Simulation summary

According to PW91, SnGe in F-43m has a cell volume per atom of 30 Å³/atom.